{"compound": "a single Ti adatom at an A step (with a square microfacet) of Rh(111)", "method": "RPBE", "remark": "the same calculation in r2SCAN+rVV10 missed its lab check on metal adatoms", "adsorption energy at the step foot, relative to the free atom (negative = bound) [eV]": -6.717}
{"compound": "a single Bi adatom at a B step (with a triangular microfacet) of Pt(111)", "method": "PBEsol", "remark": "the same calculation in r2SCAN+rVV10 missed its lab check on metal adatoms", "adsorption energy at the step foot, relative to the free atom (negative = bound) [eV]": -5.280}